1. Sc4ZrO4 (I4/m): r2SCAN N(E) within ~0.2 eV of E_F 0.438 states/eV per atom
2. RhB (rhodium monoboride) (P-6m2): PBEsol bulk elastic modulus 293 GPa
3. MoRu5 (P-62m): r2SCAN N(E) within ~0.2 eV of E_F 0.766 states/eV per atom, ħω_p (directional average) 5.814 eV, ω_p (basal plane) 5.987 eV, ω_p ∥ c 5.453 eV, ⟨ρλ⟩ (orientational average) 7.886 10⁻¹⁶ Ω m², ρ_0λ within the basal plane 7.511 10⁻¹⁶ Ω m²
4. HgZn2CdSSe3 (Cm), -0.75% biaxial strain in the (001) plane: r2SCANh calculated direct gap E_g,dir 1.315 eV
5. InMoO4F (C2/m), pressurized to 6 GPa: r2SCAN distance from Mo to its farthest first-shell neighbor 1.757 angstrom, relative volume change -17.57 %
6. Rh4Bi4Se3S (R3), uniaxially strained by +1.6% along [11-20]: PET-OMAD-S (machine-learned potential) lowest zone-center optical phonon frequency (negative if imaginary) 69.00 cm-1
7. LaSi2NbO8 (I-4m2): LDA (remark: doubtful) harmonic average of the effective mass of holes over crystal directions 1.172 m_0
8. ordered Al0.75Ga0.25 (Pm-3m): PET-OMAD-S (machine-learned potential) G_Hill 23.20 GPa, isotropic Young's modulus in the Voigt–Reuss–Hill (VRH) scheme 63.04 GPa, C11 98.35 GPa, C12 62.42 GPa, C44 27.53 GPa, Poisson's ratio ν_H in the Hill approximation 0.359
9. Sr2AuN (R-3m): PBEsol G_Hill 25.28 GPa, isotropic Young's modulus in the Voigt–Reuss–Hill (VRH) scheme 64.63 GPa, C11 79.63 GPa, C12 28.79 GPa, C13 32.98 GPa
10. ScClIBr (C2): vdW-DF3-opt1 (remark: doubtful) conduction-band effective mass 1.43 m_0
11. C38-type manganese aluminum germanide, uniaxially strained by -1% along [001]: r2SCAN average Poisson strain 0.254 %
12. PbCd3Zn2Se6 (Cm): r2SCAN formation energy from the elements -0.71 eV atom⁻¹
13. Sr6Se3TeS2 (C2/m): HLE16 harmonic average of the effective mass of holes over crystal directions 0.689 m_0
14. Cd2ZnO3 (Cc), pressurized to 10 GPa: r2SCAN average volume per atom 11.3 Å3/atom
15. Be3MgS2Se2 (R3m): PBEsol static relative permittivity 8.2
16. CaIrGa3 (I4mm), lattice parameters set to CaIrSn3 values: r2SCAN (remark: doubtful: a control may not isolate what it is meant to, or may not be quite as described) (ρλ)_c 17.84 10⁻¹⁶ Ω m²